gas-phase oxidative addition TaHCp2 + SiH4 → TaH2(SiH3)Cp2; collision theory for hard spheres 5 Å across (remark: not checked against measurements; no saddle was found, and the real rate may be far lower; needs a change of spin, so may be far slower; another path, which needs no crossing of spins, may set the rate; may be far slower at low pressure); base-10 logarithm of an upper bound to the singlet-path bimolecular rate constant in cm³ molecule⁻¹ s⁻¹ at 100 °C in the high-pressure limit: -9.4; base-10 logarithm of an upper bound to the singlet-path bimolecular rate constant in cm³ molecule⁻¹ s⁻¹ at 200 °C in the high-pressure limit: -9.3; base-10 logarithm of an upper bound to the singlet-path bimolecular rate constant in cm³ molecule⁻¹ s⁻¹ at 300 °C in the high-pressure limit: -9.3; base-10 logarithm of an upper bound to the singlet-path bimolecular rate constant in cm³ molecule⁻¹ s⁻¹ at 400 °C in the high-pressure limit: -9.3